DFT results

MgO (#221), at 4 GPa by WC -> mean electron mass 0.28 electron masses
Na$_{4}$GaCl$_{5}$ (#12) by r2SCAN -> energy of formation -1.80 eV per atom
Cd$_{5}$MgS$_{3}$Se$_{3}$ (#156) by SevenNet-l3i5 (machine-learned potential) -> bulk modulus 49 GPa
PdSe (#166), on the lattice of PtSe by rVV10 -> bulk modulus 55 GPa
ordered PtSe$_{1.2}$Te$_{0.8}$ (#164) by HISS -> density of states within about 0.4 eV of the Fermi level 0.234 states/eV per atom
LaYO$_{2}$Te (#107), -2.4% biaxial strain in the (001) plane, other dimensions held by r2SCAN+rVV10 -> calculated smallest direct gap 2.603 eV
MgHgS2 (Cm), -2% biaxial strain in the (001) plane by PBEsol -> energy relative to the unstrained cell 3.858 meV/atom, mean in-plane stress, positive in tension -1.265 GPa
NaGdRuH$_{6}$ (#216) by r2SCAN -> volume 9.7 Å³ per atom
HgF (#139), at 1 GPa by HSE06+D3 -> lowest optical phonon at the zone centre (negative if imaginary) 38.81 cm⁻¹
LiSc$_{2}$BiO$_{6}$ (#146), -2.25% biaxial strain in the (0001) plane, other dimensions held by PBEsol -> mean electron mass 0.71 electron masses
Ba$_{4}$Hf$_{3}$TiO$_{11}$ (#99) by PBEsol -> bulk modulus 150 GPa
MgPb$_{4}$S$_{3}$Se$_{2}$ (#160) by MACE-MPA-0 (machine-learned potential) -> volume 34.2 Å³ per atom
Pd$_{3}$Si$_{4}$ (#12), +3% biaxial strain in the (100) plane by SOGGA11 -> calculated band gap 0.00 eV
NaIBr$_{2}$ (#166) by r2SCAN -> volume 37.2 Å³ per atom
Bi$_{2}$O$_{2}$Se (#139), +1.5% uniaxial strain along [100] by PBEsol -> energy relative to the unstrained cell 1.504 meV/atom, uniaxial stress, positive in tension 1.803 GPa
LaPdCuZn (#160) by PET-OMat-S (machine-learned potential) -> bulk modulus 70 GPa
NaLaTi2O6 (P4/mmm), +1.6% uniaxial strain along [110] by revTPSS -> calculated smallest direct gap 2.203 eV
PtMoSe$_{4}$ (#12) by r2SCAN+rVV10 -> volume 21.4 Å³ per atom
Cu$_{2}$MgCl$_{4}$ (#121) by r2SCAN -> calculated band gap 2.05 eV
ScPb2TaO6 (P4/mbm), -2% uniaxial strain along [100] by TM -> calculated smallest direct gap 1.844 eV
CO$_{2}$ (#62) by DD-r2SCANH -> calculated smallest direct gap 12.11 eV
Ni$_{5}$Si (#189) by vdW-DF-C09 -> calculated band gap 0.00 eV
orthorhombic CsPbBr$_{3}$, -0.5% biaxial strain in the (010) plane by HSE06@PBE -> calculated band gap 3.62 eV
BTe$_{3}$O$_{3}$F$_{15}$ (#176), -3% biaxial strain in the (0001) plane by evGW0@r2SCAN -> calculated smallest direct gap 9.675 eV
V$_{4}$C$_{2}$GaSn (#187) by r2SCAN -> density of states within about 0.2 eV of the Fermi level 0.609 states/eV per atom, shear modulus (Hill average) 109.6 GPa, Young's modulus (Hill average) 272.5 GPa, elastic constant C11 311.9 GPa, elastic constant C12 96.15 GPa, elastic constant C13 119.4 GPa
VRuCrPt (#47) by OFR2 -> density of states within about 0.2 eV of the Fermi level 0.957 states/eV per atom, mean Fermi velocity 4.035 10⁵ m/s
Ba2Fe2OSe2F2 (I4/mmm) by LDA -> density of states within about 0.2 eV of the Fermi level 0.536 states/eV per atom, spin polarisation near the Fermi level -57.42 %, largest spin moment on one atom 3.339 μB
InCuAl$_{2}$O$_{4}$ (#187) by LAK (remark: doubtful: it includes the strain energy of another functional's geometry) -> energy of formation -2.39 eV per atom
orthorhombic KNbO$_{3}$, at 10 GPa by r2SCAN -> calculated band gap 2.23 eV
Li$_{2}$Si$_{3}$O$_{7}$ (#57), -1.6% uniaxial strain along [100] by HSE06 -> mean electron mass 0.54 electron masses
WZr$_{2}$Mo$_{2}$C$_{5}$ (#160) by PET-OMAD-S (machine-learned potential) -> bulk modulus 279 GPa
Lu$_{2}$Ge$_{2}$O$_{5}$ (#164) by SG4 -> mean electron mass 0.34 electron masses